Computed values

Calculations on a single In adatom on bare NiAl(110) with r2SCAN+rVV10 yield an adatom–Ni bond length (shortest) at the lowest-barrier diffusion transition state of 2.54 Å, a height h at the TS of the most favorable hop, above the top atom of the clean surface of 2.40 Å, a Bader charge at the transition state of the lowest-barrier hop of 0.36 e and an absolute value of the Hirshfeld-projected spin moment on the adatom, easiest-hop TS of 0.00 μ_B.